Crystal, Space group, System, Theory, Remark, Defect formation energy [eV]
Ga₄Se₃S, "P3m1, trigonal", "neutral S antisite on the Se site (site 4 of 6), 48-atom cell, from the pure elements", PBEsol+D3(BJ), doubtful: it includes the strain energy of another functional's geometry, -0.38